Computed values

Crystal; Symmetry; System; experimental value; Functional; Remark; Result
VIr7; Fm-3m; -; -; PBEsol+DMFT; -; "long-time d-shell moment in the paramagnet (maximum over sites) 0.239 Bohr magnetons; maximum short-time (τ = 0) d-shell moment 1.891 Bohr magnetons; quasiparticle mass enhancement 1.062"
rock-salt calcia; -; [110] axis strained uniaxially by -1.5%; unstrained CaO (NaCl structure, Fm-3m): smallest direct gap 6.88 eV (2 K, at X); DFT-r2SCAN; -; theoretical Eg^dir 4.516 eV
AlPOTe3; P1; -; -; DFT-r2SCAN; doubtful; "relative permittivity εr (electronic contribution, averaged over directions) 7.359; directionally averaged long-wavelength refractive index 2.713"
Sr2Ga2Al2TeS7; Cm; -; -; DFT-r2SCAN; -; "a 10.86 Å; unit cell dimension b 10.65 Å; lattice parameter c 6.042 Å; density 3.425 g/cm3; mean NN distance 2.410 Å; lattice angle β of the conventional cell 90.60 °"
Ca2Al2Se5; P-3m1; +1.5% biaxial strain in the (0001) plane; -; HSE06+D3; -; "a 4.066 Å; lattice parameter c 16.64 Å; density 3.686 g/cm3; mean NN distance 2.537 Å; minimum distance from Ca to its nearest neighbors 2.861 Å; maximum distance from Ca to its first-shell neighbors 2.929 Å"
Cu2HgSnTe2Se2; Fmm2; -; -; optPBE-vdW; -; "electronic density of states near the Fermi level (within about 0.4 eV) 0.236 states/eV per atom; alloy formation enthalpy from the I-42m parent compounds Cu2HgSnTe4 and Cu2HgSnSe4 12.88 meV per atom"
TaWRu4Pt2; C2/m; -; -; DFT-PBEsol; -; bulk modulus K 323 GPa
Ca4Cu3AuGa2; Cm; +2% (001) biaxial strain; -; DFT-PBEsol; -; "electronic density of states near the Fermi level (within about 0.2 eV) 0.534 states/eV per atom; E_strain 5.902 meV per atom; avg. in-plane stress (+ = tension) 2.160 GPa"
Ag2CdSnSTe3; Cm; -; -; HSE12s; -; theoretical electronic band gap 0.72 eV
boron nitride; P-6m2; [0001] axis strained uniaxially by +1%; -; rVV10; -; lowest optical phonon frequency at Γ (imaginary shown as negative) 44.70 cm^-1
MgVI4; R-3m; -; -; r2SCAN+D3(BJ); -; mean atomic volume 33.4 Å3/atom
Cd2Hg3STe4; Cm; -1.6% uniaxial strain along [010]; -; N12; -; lowest optical phonon frequency at Γ (imaginary shown as negative) 18.65 cm^-1
NaLi2MoF6; R-3; [0001] axis strained uniaxially by +1.5%; -; LC-ωPBE; -; net magnetization 0.30 μB per atom
Sr3Be3SbAs2H3; R3; -; -; HISS+SOC; -; bulk modulus K 60 GPa
V8MoWAl2; I4/mmm; -; -; optB86b-vdW; -; electronic density of states near the Fermi level (within about 0.4 eV) 0.990 states/eV per atom
VW3; P4/mmm; -; -; HSE12; without LO-TO splitting; highest phonon wavenumber at q = 0 (without LO–TO splitting) 311 cm^-1